Task: estimate the transition-state theory on RPBE with r2SCAN+rVV10's prefactor result for Zn adatom on Zn(1 ML)/Cu(100), pseudomorphic (remark: not checked against measurements; the added element's arrangement is assumed; the prefactor is assumed, and may be tenfold off; only a scale, as the barrier is under 3 kT).
Answer: k$_{ex}$ per path, adatom ↔ surface atom (T = 25 °C) 7e+11 s⁻¹, k$_{ex}$ per path, adatom ↔ surface atom (T = 100 °C) 9.9e+11 s⁻¹, k$_{ex}$ per path, adatom ↔ surface atom (T = 250 °C) 1.5e+12 s⁻¹ and k$_{ex}$ per path, adatom ↔ surface atom (T = 400 °C) 1.8e+12 s⁻¹